Simulation summary

Task: estimate the r²SCAN result for tetragonal C4TaZr4 (I4/m).
Answer: average QTAIM charge of Zr 1.82 e, average QTAIM charge of Ta 1.07 e and average QTAIM charge of C -2.09 e